Compound, Space group, Method, Formation enthalpy [eV/atom]
PbTi7(CO3)16, P-1, r2SCANh, -1.88